Simulation summary

Formula  Space group  Case  Theory  Remark  Result  observed
K2CuO2  Immm  -  r2SCAN  -  largest atomic moment 0.58 μB; magnetisation 0.00 T; lead of parallel spins over the best other order -9.7 meV per magnetic atom  -
Ca3Fe2Ir2O12  P1  -  r2SCAN+rVV10  -  largest atomic moment 3.65 μB; magnetisation 0.21 T; lead of parallel spins over the best other order 15 meV per magnetic atom  -
NaTl2CoCl6  Fm-3m  NM calculation  r2SCAN+rVV10  -  volume 23.6 Å³/atom  -
YH2Br  P21/m  -  G0W0 from r2SCAN  -  computed excess of the least direct gap over the band gap by G0W0, before the exciton 0.11 eV  -
Cu(AsF6)F  Imma  -  PBE  -  largest atomic moment 0.65 μB; magnetisation 0.00 T; lead of parallel spins over the best other order -29 meV per magnetic atom  -
LiIrS2  P3m1  -  r2SCAN+rVV10  -  net magnetic moment 0.00 μB/atom  -
Cs2LiMnO4  Pmn21  -  r2SCAN+U  the magnetic order is undecided  largest atomic moment 1.54 μB; magnetisation 0.16 T; lead of parallel spins over the best other order 0.0 meV per magnetic atom  -
L21 Ru2MnSb  -  -  PBE  -  net magnetic moment 1.01 μB/atom  -
LiBO2  Pmc21  -  r2SCAN  -  density 2.88 g/cm³; energy above competing phases 73 meV/atom; cohesive energy 5.85 eV/atom  LiBO2 (P21/c): density = 2.18 g/cm³
half-Heusler VFeSb  -  -  PBE  -  net magnetic moment 0.00 μB/atom  -
anti-ThCr2Si2-type Gd2BiO2  -  -  r2SCAN  -  volume 20.8 Å³/atom  -
TiRh7  Fm-3m  -  PBE  -  formation energy -0.33 eV/atom  -
Ga2SeS2  Imm2  gap: HSE06, wavelength: 589, thickness: 500  r2SCAN+rVV10 with independent particles and HSE06's gap, where absorption reaches 1 per μm  by direct transitions alone, 0.54 eV above the indirect gap  photon energy at which absorption reaches 1 per μm 2.23 eV  -
double perovskite Ba2DySbO6  -  -  PBE  -  formation energy -2.65 eV/atom  -
PaPtGa  Pnma  -  r2SCAN  the magnetic order is undecided  largest atomic moment 0.16 μB; magnetisation 0.00 T; size of the spin polarisation at Fermi level 0.0 %; lead of parallel spins over the best other order -1 meV per magnetic atom  -
YbOsSi2  Cmcm  -  r2SCAN  -  net magnetic moment 0.00 μB/atom  -